With r2SCAN+rVV10, we obtain for rock-salt SrS a G of 36 GPa and an elastic modulus of 89 GPa.
With r2SCAN+rVV10, we obtain for K6MgI8 (space group #225) a bulk modulus K of 13 GPa.
Calculations on ThSiPO2N3 (space group #14) with r2SCAN yield a cell volume per atom of 12 Å3/atom.
With r2SCAN, we obtain for an Al2Nb6O11(0001) slab (space group #164) a specific surface energy of 1.3 J/m².